Q: What does HSE06 give for the Au(Ge) defect in diamond-cubic Ge (remark: a further charge may be stable; this method missed its lab check)?
A: The lowest stable charge state is -1 e.

Q: What does r²SCAN+rVV10 with HSE06 band edges give for the Mo(i) defect in zinc blende AlSb (remark: a lower state may be missing)?
A: The lowest stable charge state is 0.00 e.